With HSE, we obtain for P on N's site next to interstitial Be in wurtzite GaN [P63mc] (charge +1, spin 1/2, about Cs symmetry, nucleus: Ga with 3 N at 1.92 Å and 1 P at 2.24 Å, 4.3 Å from the atom with the most spin) (remark: this charge is never the stable one; the isotropic part lacks core polarization) an isotropic ⁶⁹Ga hyperfine coupling a of 177 MHz and an axial ⁶⁹Ga hyperfine coupling b (A∥ = a + 2b) of 7.97 MHz.